According to r2SCAN+rVV10, Tl2Se (P-3m1) has an imaginary dielectric function ε2 (interband only) at 3 eV of 31 and an imaginary dielectric function ε2 (interband only) at 5 eV of 4.4.
At the r2SCAN level, Pd2As (P-62m) shows an imaginary dielectric function ε2 (interband only) at 3 eV of 11 and an imaginary dielectric function ε2 (interband only) at 5 eV of 6.6.
At the r2SCAN level, Y2AsS (R-3m) shows an imaginary dielectric function ε2 (interband only) at 3 eV of 5.5 and an imaginary dielectric function ε2 (interband only) at 5 eV of 7.4.
According to r2SCAN, Ni3Mn (P6_3/mmc) has an imaginary dielectric function ε2 (interband only) at 0.5 eV of 29, an imaginary dielectric function ε2 (interband only) at 0.75 eV of 27, an imaginary dielectric function ε2 (interband only) at 1 eV of 32, an imaginary dielectric function ε2 (interband only) at 1.25 eV of 36, an imaginary dielectric function ε2 (interband only) at 1.5 eV of 28 and an imaginary dielectric function ε2 (interband only) at 2 eV of 24.
According to r2SCAN, AuZr3P (Cmcm) has an imaginary dielectric function ε2 (interband only) at 3 eV of 9.5 and an imaginary dielectric function ε2 (interband only) at 5 eV of 8.2.
According to r2SCAN, Au4CuCa2Si3 (P-4m2) has an imaginary dielectric function ε2 (interband only) at 0.5 eV of 63, an imaginary dielectric function ε2 (interband only) at 0.75 eV of 37, an imaginary dielectric function ε2 (interband only) at 1 eV of 22, an imaginary dielectric function ε2 (interband only) at 1.25 eV of 15, an imaginary dielectric function ε2 (interband only) at 1.5 eV of 17 and an imaginary dielectric function ε2 (interband only) at 2 eV of 13.
According to r2SCAN, In3Au2Ti3 (P-62m) has an imaginary dielectric function ε2 (interband only) at 0.5 eV of 55, an imaginary dielectric function ε2 (interband only) at 0.75 eV of 49, an imaginary dielectric function ε2 (interband only) at 1 eV of 41, an imaginary dielectric function ε2 (interband only) at 1.25 eV of 34, an imaginary dielectric function ε2 (interband only) at 1.5 eV of 29 and an imaginary dielectric function ε2 (interband only) at 2 eV of 21.
According to r2SCAN, Sc4AuSe2S (P2/m) has an imaginary dielectric function ε2 (interband only) at 3 eV of 4.1 and an imaginary dielectric function ε2 (interband only) at 5 eV of 7.7.
At the r2SCAN level, La8ZnIn2 (C2/m) shows an imaginary dielectric function ε2 (interband only) at 0.5 eV of 82, an imaginary dielectric function ε2 (interband only) at 0.75 eV of 55, an imaginary dielectric function ε2 (interband only) at 1 eV of 43, an imaginary dielectric function ε2 (interband only) at 1.25 eV of 39, an imaginary dielectric function ε2 (interband only) at 1.5 eV of 34 and an imaginary dielectric function ε2 (interband only) at 2 eV of 24.
At the r2SCAN level, InPt2AcLi (I-4m2) shows an imaginary dielectric function ε2 (interband only) at 0.5 eV of 55, an imaginary dielectric function ε2 (interband only) at 0.75 eV of 68, an imaginary dielectric function ε2 (interband only) at 1 eV of 52, an imaginary dielectric function ε2 (interband only) at 1.25 eV of 30, an imaginary dielectric function ε2 (interband only) at 1.5 eV of 16 and an imaginary dielectric function ε2 (interband only) at 2 eV of 10.
At the r2SCAN level, HfPdZn2 (F-43m) shows an imaginary dielectric function ε2 (interband only) at 3 eV of 10 and an imaginary dielectric function ε2 (interband only) at 5 eV of 13.
According to r2SCAN, Pt6NiFe (P4/mmm) has an imaginary dielectric function ε2 (interband only) at 0.5 eV of 92, an imaginary dielectric function ε2 (interband only) at 0.75 eV of 85, an imaginary dielectric function ε2 (interband only) at 1 eV of 69, an imaginary dielectric function ε2 (interband only) at 1.25 eV of 49, an imaginary dielectric function ε2 (interband only) at 1.5 eV of 38 and an imaginary dielectric function ε2 (interband only) at 2 eV of 31.